Computed values

Task: estimate the rev-vdW-DF2 result for the transition state for diffusion of H into the Al-terminated θ-CuAl2(001) surface (the most weakly bound atom of an adsorbed layer of 9.6 H atoms/nm² (7 per cell), with the others left on the surface, between its most stable site on the surface and that up to 2.15 Å deep) (remark: the saddle leads to a state with another adatom moved).
Answer: z(H) − z(top atoms of clean surface) -0.90 Å, closest hydrogen–aluminum contact distance 1.92 Å, distance between H and its nearest H neighbour in the adsorbed layer 2.86 Å and H Bader charge -1.02 e

Task: estimate the rev-vdW-DF2 result for the transition state for diffusion of H into the Pd(100) surface (1.6 H atoms/nm², between its most stable site on the surface and that up to 2.15 Å deep).
Answer: z(H) − z(top atoms of clean surface) -0.54 Å, closest hydrogen–palladium contact distance 1.72 Å and H Bader charge -0.04 e

Q: What does rev-vdW-DF2 give for the transition state for H diffusion into Ir(111) (the most weakly bound atom of an adsorbed layer of 15.5 H atoms/nm² (9 per cell), with the others left on the surface, between its most stable site up to 2.15 Å deep and that 2.15 to 4.3 Å deep)?
A: The z(H) − z(top atoms of clean surface) is -2.17 Å, the closest hydrogen–iridium contact distance is 1.70 Å, the distance between H and its nearest H neighbour in the adsorbed layer is 3.55 Å and the H Bader charge is -0.12 e.

Q: What does rev-vdW-DF2 give for an adatom of hydrogen on the (100)-oriented rhodium surface (1.7 H atoms/nm², most stable site)?
A: The z(H) − z(top atoms of clean surface) is 1.16 Å, the closest hydrogen–rhodium contact distance is 1.77 Å and the H Bader charge is -0.14 e.